Q: What does vdW-DF2 give for C8La3Y (Immm) (remark: doubtful: it includes the strain energy of another functional's geometry)?
A: The energy of mixing from YC2 and LaC2 in the I4/mmm structure is 25.37 meV/atom.